{"compound": "YInSe2", "space_group": "R3m", "method": "DFT-PBEsol", "c33 [GPa]": 82.99, "c44 [GPa]": 20.07, "Poisson's ratio from the Hill-averaged bulk and shear moduli": 0.281, "longitudinal acoustic velocity (polycrystalline average) [km/s]": 3.560, "speed of sound (shear waves, polycrystal) [km/s]": 1.963, "ΘD (elastic) [K]": 216.2}
{"compound": "GaMn3Hf2", "space_group": "P63/mmc, no. 194", "method": "DFT-PBEsol", "c33 [GPa]": 353.4, "c44 [GPa]": 83.92, "Poisson's ratio from the Hill-averaged bulk and shear moduli": 0.298, "longitudinal acoustic velocity (polycrystalline average) [km/s]": 5.221, "speed of sound (shear waves, polycrystal) [km/s]": 2.800, "ΘD (elastic) [K]": 385.6}
{"compound": "GaB5P6", "space_group": "P3m1, no. 156", "method": "hybrid DFT (HSE06)", "c33 [GPa]": 428.5, "c44 [GPa]": 108.9, "Poisson's ratio from the Hill-averaged bulk and shear moduli": 0.161, "Vickers hardness HV from an empirical formula [GPa]": 19.67}
{"compound": "HgAsP", "space_group": "R3m, no. 160", "method": "DFT-PBEsol", "c33 [GPa]": 16.02, "c44 [GPa]": 4.62, "Poisson's ratio from the Hill-averaged bulk and shear moduli": 0.277}